Formula  System  Functional  Remark  Result
reaction Si2H6* → SiH3SiH2* + H* on Si-terminated NiSi2(111) precovered with 5.2 CH2CHCH2 per nm²  A = 1.15 nm²  harmonic transition-state theory on rev-vdW-DF2  this method missed its lab check on clean surfaces' barriers; the surface itself rearranges; the layer rearranges into a lower form than its reference; the layer has a lower arrangement that the search missed; counts from the reactant's rearranged layer; the search may have missed a lower arrangement of the layer  log10 of the forward rate constant in s⁻¹ (200 °C) -3.9; log10 of the forward rate constant in s⁻¹ (300 °C) -1.0; log10 of the forward rate constant in s⁻¹ (400 °C) 1.1
the reaction Co(acac)3* + H* → Co(acac)2* + Hacac* on Co/Si-terminated CoSi(100) precovered with 10.2 H per nm²  1.56 nm² cell, Hacac: acetylacetone (enol), acac: acetylacetonate  harmonic transition-state theory on r²SCAN+rVV10//rev-vdW-DF2  the same calculation in rev-vdW-DF2 missed its lab check on clean surfaces' barriers; the energy of spin polarization is rev-vdW-DF2's; the barrier may be too low, as DFT didn't follow the whole path; DFT didn't follow the whole path; the slab's lower magnetic state isn't used; may be too fast, as any rise to the separated fragments isn't counted  log10 of the forward rate constant in s⁻¹ (200 °C, per site at unit coverages) 2.3; log10 of the forward rate constant in s⁻¹ (300 °C, per site at unit coverages) 3.7; log10 of the forward rate constant in s⁻¹ (400 °C, per site at unit coverages) 4.7
reaction Ni(EtCp)2* → Ni(EtCp)* + (EtCp)* on Al-terminated NiAl(100)  -  harmonic transition-state theory on optB88-vdW//rev-vdW-DF2  the same calculation in rev-vdW-DF2 missed its lab check on barriers; DFT didn't follow the whole path  log10 of the forward rate constant in s⁻¹ (200 °C) 10.6; log10 of the forward rate constant in s⁻¹ (300 °C) 11.1; log10 of the forward rate constant in s⁻¹ (400 °C) 11.4; log10 of the backward rate constant in s⁻¹ (300 °C, per site at unit coverages) -20.5; log10 of the reaction probability per collision from the gas (300 °C) 0.0
rearrangement of adsorbed Ta(CH3O)2(NH2) to adsorbed Ta(CH3OH)(CH3O)(NH) on the N-terminated (10-11) surface of ε-TaN  -  harmonic transition-state theory on rev-vdW-DF2  this method missed its lab check on barriers  log10 of the forward rate constant in s⁻¹ (200 °C) -0.3; log10 of the forward rate constant in s⁻¹ (300 °C) 2.0; log10 of the forward rate constant in s⁻¹ (400 °C) 3.6; log10 of the backward rate constant in s⁻¹ (300 °C) 8.7
elementary step SiH3N(CH3)2* → N(CH3)2* + SiH3* on the Si-terminated C54-TiSi2(111) slab bearing 5.9 I per nm²  A = 1.36 nm²  harmonic transition-state theory on rev-vdW-DF2  this method missed its lab check on clean surfaces' barriers; an adsorbed state may be short-lived; the layer has a lower arrangement that the search missed; the surface itself rearranges; may be too fast, as any rise to the separated fragments isn't counted  log10 of the forward rate constant in s⁻¹ (200 °C) 4.1; log10 of the forward rate constant in s⁻¹ (300 °C) 5.0; log10 of the forward rate constant in s⁻¹ (400 °C) 5.7
the reaction HI* → H* + I* on Ir(111) precovered with 1.9 (Cp) per nm²  1.61 nm² cell  harmonic transition-state theory on optB88-vdW//rev-vdW-DF2  the same calculation in rev-vdW-DF2 missed its lab check on clean surfaces' barriers; the layer rearranges into a lower form than its reference; the layer has a lower arrangement that the search missed; counts from the reactant's rearranged layer; the top may be too high, as its layer is in a higher form than the reactant's; the saddle is mainly another motion than the bond's breaking  log10 of the forward rate constant in s⁻¹ (200 °C) 9.9; log10 of the forward rate constant in s⁻¹ (300 °C) 10.3; log10 of the forward rate constant in s⁻¹ (400 °C) 10.6
the reaction Rh(CH2CHCHCH2)(Cp)* → Rh(CH2CHCHCH2)* + (Cp)* on Rh(211) precovered with 7.9 NH per nm²  1.78 nm² cell  harmonic transition-state theory on r²SCAN+rVV10//rev-vdW-DF2  the same calculation in rev-vdW-DF2 missed its lab check on clean surfaces' barriers; the slab's lower magnetic state isn't used; may be too fast, as any rise to the separated fragments isn't counted  log10 of the forward rate constant in s⁻¹ (200 °C) 12.3; log10 of the forward rate constant in s⁻¹ (300 °C) 12.2; log10 of the forward rate constant in s⁻¹ (400 °C) 12.2; log10 of the reaction probability per collision from the gas (300 °C, if the layer doesn't block it) 0.0
reaction Ru(Me-amd)2(CO)2* → Ru(CH3NC(CH3)NCH2)(Me-amd)(CO)2* + H* on Ru(0001) precovered with 5.0 O per nm²  1.59 nm² cell, Me-amd: N,N'-dimethylacetamidinate  harmonic transition-state theory on r²SCAN+rVV10//rev-vdW-DF2  the same calculation in rev-vdW-DF2 missed its lab check on clean surfaces' barriers; may be too fast, as any rise to the separated fragments isn't counted  log10 of the forward rate constant in s⁻¹ (200 °C) 8.7; log10 of the forward rate constant in s⁻¹ (300 °C) 9.4; log10 of the forward rate constant in s⁻¹ (400 °C) 10.0